Simulation summary

free-standing slab model of the (100) surface of polar orthorhombic Pmn2_1 HfO2 containing 8 cation layers, indexed on a 3.4 × 5.1 × 3.8 Å cell, bare by HSE06 on r2SCAN+rVV10 geometries (remark: not checked against measurements; the k-mesh can miss a band edge) => IP (average of both sides) 6.30 eV, mean of the top- and bottom-surface EAs 1.70 eV, calculated VBM–CBM gap (counting any surface states) 4.61 eV
free-standing ZrO2 slab (parent phase: monoclinic P21/c, orientation: (001), cation layers: 6), with 3 H2O taken up on each face per 27 Å² cell by r2SCAN+rVV10 (remark: not checked against measurements; some molecules are loosely bound and turn easily; sensitive to the arrangement of H; the k-mesh can miss a band edge) => ionisation energy I measured to the upper of the slab's two vacuum levels 7.17 eV, IP (surface with the lower vacuum level) 6.20 eV, electron affinity of the surface with the higher vacuum level 2.91 eV, electron affinity χ at the face with the lower vacuum level 1.95 eV, calculated VBM–CBM gap (counting any surface states) 4.26 eV